Simulation summary

formula & case & method & remark & result \\
\hline
the reaction SiF3N(CH3)2* → SiF2N(CH3)2* + F* on Si-terminated tetragonal WSi2(112) & - & harmonic transition-state theory on RPBE//rev-vdW-DF2 & the saddle has no imaginary mode on a rigid slab & log10 of the site-normalized backward rate constant in s⁻¹ at unit coverages, 300 °C -3.4; log10 of the reactive sticking coefficient at 300 °C -15.0 \\
gaseous Sn(CH2Ph)Cl3⁺ & doublet, cation of: (benzyl)trichlorotin & ωB97X-D3(BJ) & - & r(Sn-C) (center to ligand) 2.219 Å; min. Sn-Cl distance (centre to ligand) 2.259 Å; center-to-ligand d$_{max}$(Sn–Cl) 2.269 Å; C-Sn-Cl bond angle 106 degrees; narrowest Cl–Sn–Cl angle 112 degrees; maximum Cl–Sn–Cl valence angle 113 degrees \\